| compound | case | functional | Zn–N distance in the transition state, breaking bond [Å] | magnitude of the TS imaginary frequency with the slab atoms held fixed [1/cm] | net atomic Bader charges summed over the adsorbate in the transition state [e] | E_ZPE(TS) − E_ZPE(IS) [eV] |
|---|---|---|---|---|---|---|
| reaction Zn(Me-amd)* → Zn* + Me-amd* on Rh(111) | Me-amd: N,N'-dimethylacetamidinate | rev-vdW-DF2 | 2.41 | 48 | 0.07 | -0.01 |